HSE03 predicts that the (010) surface of SnZnO2 (Pm) (15.3 Å film) has a computed direct gap Eg,dir of 1.967 eV. r²SCAN gives RhFe₄Zr₅(110) surface (#123) (8.9-Å-thick slab) a surface energy γ of 1.83 J/m2. r2SCAN+SOC predicts that Sn-site In in Sn₂CuNi (#164) (1-in-18 replacement) has a N(E) within ~0.4 eV of EF of 0.391 states/eV per atom. WC gives Zr₆N₆TeS₂ (#162) (remark: doubtful: the gap is so narrow that the bands may be inverted) a harmonic mean of the directional hole effective masses of 0.410 mₑ. PET-MAD-S 1.6 (machine-learned potential) gives ordered WGe₀.₂Si₁.₈ (#107) a ΔHf of -0.26 eV per atom. PBEsol predicts that As-site N (site 3 of 4) in Al₂Ga₆As₇Sb (#25) (1-in-14 replacement) has a computed electronic gap between occupied and empty levels of 0.088 eV. HSE06 gives Te-site Bi in LaCsTe₂ (#194) (25% Bi-doped) a computed max. energy gap near EF of 0.564 eV and a computed electronic gap between occupied and empty levels of 0.000 eV. MS-B86bl predicts that Al₃Cu₂Ag₃(112̄0) surface (#156) (7.1-Å-thick slab) (remark: doubtful: it includes the strain energy of another functional's geometry) has a surface energy γ of 0.96 J/m2.